Calculated properties

Within r²SCAN, B2 CoGa (Pm-3m) is found to have a chroma C* of 6, a lightness L* of 74, a redness a* of 0.00, a yellowness b* of 6, a least plasma energy over polarisations of 3.57 eV and a ratio of the second-greatest to the greatest of the three principal plasma energies of 1.
Within r²SCAN, ZnAl2Zr7N11 (#8) (wavelength: 555, thickness: 200) is found to have a chroma C* of 13, a share of sunlight that a flat surface absorbs of 59 %, a transmittance of daylight through a film 200 nm thick of 5 %, a width of the hyperbolic range of photon energy of 0.00 eV and a contrast of the reflectance between polarisations at 555 nm of 5 points.
Within r²SCAN, Mg2TiH6 (P-3m1) is found to have a chroma C* of 11, a lightness L* of 60, a redness a* of 6, a yellowness b* of 9, a least plasma energy over polarisations of 0.19 eV and a ratio of the second-greatest to the greatest of the three principal plasma energies of 0.86.